First-principles data

Formula	Space group	Method	Remark	Enthalpy of formation [eV/atom]	experiment
ordered PbS0.8Se0.2	C2/m	SevenNet-l3i5 (machine-learned potential)	-	-0.55	-
Ta2O5	I4/mmm	PBE	-	-2.74	Ta2O5 (phase not stated): formation enthalpy -3.04 eV/atom (293 K)
YNiAl	P-62m	LDA	doubtful: it includes the strain energy of another functional's geometry	-0.62	-
LaPd5	P6/mmm	PBEsol	-	-0.54	-
AgAsSe2	P3m1	PBEsol	-	0.00	AgAsSe2 (phase not stated): formation enthalpy -54.4 kJ/mol (298 K, EMF)
Zr3Ge3N8	R3	WC	doubtful: it includes the strain energy of another functional's geometry	-0.67	-
Au2AgSn	P-6m2	PBE	-	0.04	-
MgSc2C2	P-3m1	PBE	-	-0.17	-
ordered Mg0.75Cd0.25S0.75Se0.25	Amm2	PBE	-	-1.20	-
Sn2GePb	Pm	PET-OMAD-S (machine-learned potential)	-	0.13	-
Na2VF6	P-3m1	PBE	doubtful: it includes the strain energy of another functional's geometry	-2.81	-
RbCuVN2	P-4m2	MACE-MPA-0 (machine-learned potential)	-	-0.26	-
TiSi3O8	C2	MS2	doubtful: it includes the strain energy of another functional's geometry	-2.93	-
Be2ZnH6	C222	PET-MAD-S 1.6 (machine-learned potential)	-	0.01	-
YSc2In2N5	R3m	r2SCAN	doubtful: it includes the strain energy of another functional's geometry	-1.23	-
ordered In0.25Ga0.75As	Amm2	PBE	-	-0.30	-
MoAl5	P6322	WC	doubtful: it includes the strain energy of another functional's geometry	-0.24	-
Zn2ScAl3O8	R-3m	PBE	doubtful: it includes the strain energy of another functional's geometry	-2.62	-
TaPtS4	P2/m	PBE+D3(BJ)	-	-0.66	-
ScAlO3	Cm	PBE	-	-3.14	-
HfTi2VS8	Pmmm	r2SCAN	doubtful: it includes the strain energy of another functional's geometry	-1.33	-
GdNi9As5	P63/mmc	PBE+U	-	-0.40	-
AuCuSi4Sn4	C2	rSCAN	doubtful: it includes the strain energy of another functional's geometry	0.25	-
orthorhombic GeTe	-	PET-OMat-S (machine-learned potential)	doubtful: it includes the strain energy of another functional's geometry	-0.08	GeTe (R3m): formation enthalpy -32.64 kJ/mol (298 K)
Zn6SSe2Te3	P3m1	r2SCAN	-	-0.68	-
TaNb2CN2	Immm	PBEsol	-	-1.02	-
SrCaBi	I4/mmm	PBEsol	-	-0.73	-
AlB3N3P	Pmm2	LDA	doubtful: it includes the strain energy of another functional's geometry	-0.72	-
ordered In0.5Ga0.5Sb0.5As0.5	I212121	PBE	-	-0.19	-
MnFe2PtPd8	Pmm2	r2SCAN	doubtful: it includes the strain energy of another functional's geometry	-0.25	-
Ti2PdZn	P4/mmm	MACE-MPA-0 (machine-learned potential)	-	-0.34	-
GaNbGe2	P63mc	PBE	-	0.21	-